First-principles data

[r2SCAN] V_O + 2 Cl near the a-Al2O3/a-InGaZnO4 interface, z = 0.2 Å into amorphous InGaZnO4, with z = 0 at interface 1 (remark: one site in one model; a lower structure may be missing; its depth differs with its charge; not checked against measurements): E_bind(2 Cl) referenced to free atoms, positive for binding, q = +2 for both initial and final states = 2.33 eV, E_bind(2 Cl) referenced to free atoms, positive for binding, at EF = EV of a-InGaZnO4 = 2.33 eV